DFT results

We ran ωB97M-V/SMD//B3LYP-D4 on the first transition state in the aqueous cleavage of the Sn-O bond of Sn(OH)-OSnOH (a cluster model of SnO) by HF with H3O⁺ (3 further explicit waters, etchant at 1 mol/L, its parts already together, a path on which the metal first binds the new group; at this point: Sn-F forms) and found that its Wiberg bond index (WBI) for the Sn-O bond to the departing group is 0.53, its IAO charge on the central Sn atom is 1.21 e, its leaving O atom charge (IAO) is -0.87 e and its Wiberg bond order (WBO) of the forming tin–fluorine bond is 0.08.
When the second transition state for Sn–O bond breaking in SnO2 wet etching by aqueous F⁻ (cluster model Sn(OH)3-OSn(OH)3) (3 further explicit waters, etchant at 1 mol/L, a path on which the metal first binds the new group; at this point: Sn-O breaks) is calculated with ωB97M-V/SMD//B3LYP-D4, the Wiberg bond index (WBI) for the Sn-O bond to the departing group is 0.04 and the leaving O atom charge (IAO) is -0.91 e.